InGaZnO₄ quenched into the amorphous state at 270 K ps⁻¹, O atom (bonded to 1 In and 2 Ga at 1.85 to 2.09 Å), pristine, quenched model 6; HSE06 on r2SCAN geometries (remark: such values missed their lab check; a learned potential made the glass); ¹⁷O QCC (C_Q): 6.31 MHz